Calculated properties

WC run on Pd2Ag3 (space group P4/mmm) finished: D(E) averaged from about 0.2 eV below to about 0.2 eV above E_F = 0.305 states/eV per atom
r²SCAN run on Hf3Ta2 (space group P3m1) finished: D(E) averaged from about 0.2 eV below to about 0.2 eV above E_F = 1.208 states/eV per atom
WC run on BaTaO3 (space group Pm-3m), (001) in-plane biaxial strain of -3% finished: D(E) averaged from about 0.2 eV below to about 0.2 eV above E_F = 0.218 states/eV per atom
PBE run on Sr2FeOsO6 (space group Fm-3m), (111) in-plane biaxial strain of -1.5% (remark: doubtful) finished: D(E) averaged from about 0.2 eV below to about 0.2 eV above E_F = 0.708 states/eV per atom, strain energy = 9.096 meV/atom, mean in-plane normal stress in the tension-positive convention = -4.134 GPa